crystal  symmetry  case  functional  result
SrIn5  F-43m  neutral Sr-on-In antisite (6-fold site), 24-atom cell  OFR2  density of states N(E) averaged over approximately EF ± 0.4 eV 0.495 states/eV per atom
intermetallic Hf2PdCu2  P4/mbm  (100)-oriented surface, 10.2 Å thin film  vdW-DF-C09  density of states N(E) averaged over approximately EF ± 0.2 eV 0.809 states/eV per atom
intermetallic Rh3Ga2Al2  R-3m  (0001)-oriented surface, 6.7 Å thin film  r2SCAN+SOC  density of states N(E) averaged over approximately EF ± 0.2 eV 0.483 states/eV per atom
Cu2GeSTe2  Cm  -  HSE12s  theoretical VBM–CBM gap 0.00 eV